First-principles data

r²SCAN run on VRh₆Sb (P4/mmm, #123) finished: Fermi-level density of states = 0.55 per eV per atom
r²SCAN run on TiNi₄Zn₃ (Pmma, #51) finished: Fermi-level density of states = 0.38 per eV per atom